Gd2CN2O2 [P-3m1] / mTASK / calculated band gap 5.54 eV
Sc2Ga3 [Immm], +1.5% biaxial strain in the (100) plane / GGA-PBEsol / volume 18.6 Å³ per atom
Nb2MnIr3 [Cmmm], spins 120° spiral / r²SCAN / net magnetic moment 0.00 μB per atom
Sr2CaBN3 [P4/mmm] / MACE-MPA-0 (machine-learned potential) / formation energy -1.03 eV per atom